1. HgNO2 (P21/c), at 3 GPa: r²SCAN+D3(BJ) calculated band gap 2.07 eV
2. Hf2SiAs3 (P-4m2): N12-SX calculated band gap 0.00 eV
3. NbPdS2 (R-3m, No. 166): SOGGA calculated band gap 0.00 eV
4. PdNiGe (P4/nmm): HSE12s calculated band gap 0.00 eV